rhombohedral ordered Na0.5Li0.5NbO3 (space group R3) was studied in PBE0@PBE, where its calculated energy band gap equals 5.92 eV.
Within GGA-PBE, C54 TiSi2 (space group Fddd) (+2.4% uniaxial strain along [010]) is found to have a strain energy per atom of 7.060 meV per atom and a uniaxial stress (tension positive) of 6.616 GPa.
Within rSCAN, tetragonal Fe6CoPtNi2 (space group P4mm) is found to have a net spin moment of 2.06 μB per atom.
NbGa3 (space group I4/mmm) (at 15 GPa) was studied in GGA-PBE, where its lowest Γ-point phonon frequency excluding acoustic modes (imaginary reported as negative) equals 110.5 cm-1.
rhombohedral H2TiTeO6 (space group R-3) (lattice fixed to that of H2HfTeO6) was studied in r2SCAN meta-GGA, where its average nearest-neighbor distance equals 1.583 Å and its mean bond length between the Ti site and its 6 nearest neighbours equals 2.014 Å.
Within GFN1-xTB (tight binding), trigonal ordered Sn0.5Ge0.5 (space group P3m1) is found to have an elastic stiffness constant C44 of 14.16 GPa, a Hill-averaged Poisson ratio of 0.408, an empirical Vickers hardness estimate of 1.755 GPa, an aggregate compressional wave velocity V_P of 3.653 km/s, a polycrystalline transverse sound velocity of 1.443 km/s and a Debye temperature from elastic wave velocities of 159.4 K.
Within PET-OMat-S (machine-learned potential), monoclinic ordered Si2.5Ge0.5N4 (space group Pm) is found to have a ΔH_f of -0.97 eV per atom.
orthorhombic ordered Ba0.5Sr0.5ZrO3 (space group Amm2) (biaxial ε_∥ = -3%, (100) plane) was studied in GGA-PBEsol, where its distance from oxygen to the furthest atom in its first coordination sphere equals 2.136 Å and its strain along the (100) plane normal equals 1.563 %.
Within GGA-PBE, monoclinic ordered Sn0.5Ge0.5Sb2Te4 (space group C2/m) (biaxial ε_∥ = -1.6%, (100) plane) is found to have an average DOS within approximately ±0.4 eV of the Fermi level of 0.435 states/eV per atom, a strain energy per atom of 2.997 meV per atom and a mean in-plane stress (negative in compression) of -0.924 GPa.
orthorhombic CoNiGe2 (space group Pmc2_1) (uniaxial strain ε = -1% along [010]) was studied in DFT-LDA, where its average DOS within approximately ±0.2 eV of the Fermi level equals 0.336 states/eV per atom, its strain energy per atom equals 0.556 meV per atom and its uniaxial stress (tension positive) equals -1.516 GPa.
Within GGA-PBE, Cd2HgS2Se (space group P3m1) (+0.8% biaxial strain in the (0001) plane) is found to have a calculated minimum direct band gap of 0.165 eV.
Within DFT-LDA, monoclinic Ti3N2P2 (space group P2_1/m) is found to have a calculated energy band gap of 0.00 eV.
Within PET-OMat-S (machine-learned potential), rhombohedral Ir3NiSi8 (space group R-3m) is found to have a lowest Γ-point phonon frequency excluding acoustic modes (imaginary reported as negative) of 51.29 cm-1.
Within GGA-PBEsol, cubic CrFeCoCu (space group F-43m) (remark: doubtful) is found to have a mean atomic volume of 11.5 Å^3/atom.
rhombohedral Li4NCl (space group R-3m) was studied in GGA-PBEsol (remark: without LO-TO splitting), where its top zone-centre optical mode equals 619 cm-1.
Within optB86b-vdW, CoNiAl2 (space group P4/mmm) is found to have an average DOS within approximately ±0.2 eV of the Fermi level of 0.493 states/eV per atom, a mean Fermi velocity ⟨v_F⟩ of 4.437 10⁵ m/s, a near-E_F spin polarization of 12.95 % and a largest atomic spin magnetic moment of 0.497 μ_B.